Computed values

When an isolated pair of neutral H and Co atoms (lowest electronic state found, relative to the separate atoms) is calculated with scalar-relativistic r2SCAN (remark: not checked against measurements), the interaction energy at a separation of 0.05 Å is 5398.6 eV, the interaction energy at a separation of 0.07 Å is 3412.7 eV, the interaction energy at a separation of 0.1 Å is 2018.2 eV, the interaction energy at a separation of 0.125 Å is 1423.0 eV, the interaction energy at a separation of 0.15 Å is 1054.1 eV and the interaction energy at a separation of 0.2 Å is 628.2 eV. We ran RPBE on rescaled rev-vdW-DF2 geometries on Ta substituting for one Ir atom 2.2 Å beneath the stepped Ir(211) surface (remark: the same calculation in rev-vdW-DF2 missed its lab check on pure metals) and found that its substitution energy of Ta for Ir relative to bulk Ta and bulk Ir is -2.44 eV and its seg. energy (ref. like site at depth 4.6 Å, negative favors this site) is -0.48 eV. When CH$_{2}$NH adsorbed on the Ni (111) facet is calculated with r2SCAN+rVV10//rev-vdW-DF2 (remark: the same calculation in rev-vdW-DF2 missed its lab check on binding energies), the harmonic Gibbs free energy of adsorption at 10 Pa and 200 °C is -0.33 eV, the harmonic Gibbs free energy of adsorption at 10 Pa and 300 °C is -0.06 eV and the harmonic Gibbs free energy of adsorption at 10 Pa and 400 °C is 0.21 eV. We ran r2SCAN + spin-orbit coupling + Boltzmann transport with a constant mean free path on Sr3Rh8B6 [Fmmm] (r2SCAN structure, axes a < b < c) (remark: the same calculation in r2SCAN missed its lab check) and found that its ordinary R$_{H}$ (B ∥ a, B → 0, 295 K) is 6.36 ×10⁻¹⁰ m³/C, its low-field ordinary Hall constant at 295 K for a field applied along the b direction (positive if hole-like) is 2.29 ×10⁻¹⁰ m³/C, its ordinary part of the weak-field Hall coefficient at 295 K for H//c (R$_{H}$ < 0 if electron-like) is 4.18 ×10⁻¹⁰ m³/C and its orientationally averaged weak-field ordinary Hall coefficient at 295 K is 4.28 ×10⁻¹⁰ m³/C.